crystal & space group & case & theory & remark & surface energy σ [J m⁻²] & expt. \\
\hline
Sc₅OsZn₄ & R3̄m, #166 & (101̄1)-oriented surface & r²SCAN & - & 1.61 & - \\
Li₂AuGa & F4̄3m, #216 & (331)-oriented surface & r²SCAN & - & 0.86 & - \\
Li₂Ca₂Cu₁₅ & R3̄m, #166 & (213̄1)-oriented surface & r²SCAN & - & 1.32 & - \\
indium arsenide & P4₂/mnm, #136 & (301)-oriented surface & r2SCAN+rVV10 & - & 0.57 & InAs (F-43m): surface energy = 0.43 J/m² (single crystal, (110) face, indentation) \\
Ca₃Al₂Sn₂SiO₁₂ & I4₁/acd, #142 & (001)-oriented surface & r²SCAN & may be polar & 1.96 & - \\
La3ZnO & Imma & (010) surface & r2SCAN+rVV10 & - & 1.04 & - \\
Hg₃GeO₄ & P1, #1 & (011)-oriented surface & r²SCAN & - & 0.20 & - \\
ordered Ta₀.₅Nb₀.₅ & Pm3̄m, #221 & (210)-oriented surface & r²SCAN & - & 2.55 & - \\
BaMgO2 & P3121 & (11-21) surface & r²SCAN & - & 1.09 & - \\
Ag₃Pb₂Cl₇ & Cm, #8 & (110)-oriented surface & r2SCAN+rVV10 & - & 0.41 & - \\
Ca₅Au₂N₄ & P4/ncc, #130 & (110)-oriented surface & r²SCAN & - & 0.98 & - \\
WZ indium phosphide & - & (112̄0)-oriented surface & r²SCAN & - & 0.64 & InP (F-43m): surface energy = 0.86 J/m² ((110) face, fracture surface energy) \\
ordered Hg₀.₅Cd₀.₅Te & R3m, #160 & (112̄0)-oriented surface & r²SCAN & - & 0.21 & - \\
FeCoB₂ & P2₁/m, #11 & (012)-oriented surface & r²SCAN & - & 2.13 & - \\
Rb₃AlO₃ & C2/m, #12 & (131̄)-oriented surface & r²SCAN & - & 0.40 & - \\
MnFeGa & Pnma, #62 & (210)-oriented surface & r²SCAN & - & 1.66 & - \\
palladium(II) selenide & P4₂/m, #84 & (121)-oriented surface & r²SCAN & - & 0.73 & - \\
CaYAlSiO₆ & Pc, #7 & (201)-oriented surface & r²SCAN & - & 1.50 & - \\
NaZnSb₂ & Pmmn, #59 & (102)-oriented surface & r2SCAN+rVV10 & - & 0.47 & - \\
CaSnCl₄ & C2/m, #12 & (100)-oriented surface & r²SCAN & - & 0.02 & - \\
BaY2O4 & Pnma & (100) surface & r²SCAN & - & 0.97 & - \\
NaSbI₄ & P2/c, #13 & (111)-oriented surface & r2SCAN+rVV10 & - & 0.21 & - \\
Y₂PdGa & P2₁/m, #11 & (111)-oriented surface & r²SCAN & - & 1.13 & - \\
Nb₅GaC₂ & Immm, #71 & (001)-oriented surface & r²SCAN & - & 2.05 & - \\